First-principles data

| formula | theory | remark | result |
|---|---|---|---|
| substitutional Sb on Si site 2 (2 Ti and 2 Si neighbors) in layer 1 of the a-Ti₀.₅₀Si₀.₅₀/Si interface (sample 10) | a tunnelling model on HSE06 + SOC | - | log10 of the contact resistivity in Ω cm² -9.35 |
| Σ5(210) grain boundary in copper with carbon atoms occupying interstices 1 and 2 | PET-MAD (a learned potential, grain ang: 16, relaxed ang: 11) | - | segregation energy per defect -1.12 eV; boundary energy -1.53 J/m²; excess volume 1.18 Å |
| surface oxygen on a monolayer Pd film on Pt(111) after 300 × 10⁻⁶ Torr·s of O₂ at 600 K | kinetic Monte Carlo on the mean of r²SCAN and BEEF-vdW | a saddle wasn't confirmed | oxygen coverage 0.10 ML |
| a Σ11(113) grain boundary in Co with H in hole 1 | LDA (VASP, mesh ang: 32) | - | segregation energy per defect -0.1 eV |
| P for Si in the film (site 1, with 1 Ni and 3 Si as neighbours) at a contact of amorphous Ni0.50Si0.50 on Si, sample 3 | r²SCAN (our DFT code, on VASP's structure) | - | segregation energy from the bulk -0.91 eV; shift of the electron barrier -0.092 eV |
| substitutional P on Si site 1 (2 Ge and 2 Si neighbors) in layer 3 of the a-Ti₀.₅₀(Si,Ge)0.50/Si₀.₅Ge₀.₅ interface (sample 1) | a tunnelling model on HSE06 + SOC | - | log10 of the contact resistivity in Ω cm² -9.46 |
| O-covered V(110) under a strain of +0.5% | BEEF-vdW (VASP, free layers: 3, k points: 12, layers: 6) | - | O adsorption energy at 1/4 ML -4.91 eV; upright O vibration at 1/4 ML 493 cm⁻¹ |
| oxygen on Re(0001) at +6.5% strain | HSE06 (VASP, free layers: 3, k points: 12, layers: 6) | - | O adsorption energy at 1/4 ML -4.02 eV; change in work function at 1/4 ML 0.12 eV |